Computed values

Within r²SCAN, the Zn3Si2O7 (310) surface (space group C222_1, No. 20) is found to have an E_surf of 0.8 J m⁻².